Calculated properties

* PbHfO3 (lead hafnate) (space group I4/m): SevenNet-l3i5 (machine-learned potential) ΔH_f -2.52 eV/atom
* Sr4Zr3O10 (space group I4/mmm), -1% [110] uniaxial strain: rigid-ion Morse (force field) strain energy E_s 0.886 meV atom⁻¹, σ (uniaxial, tension positive) -1.898 GPa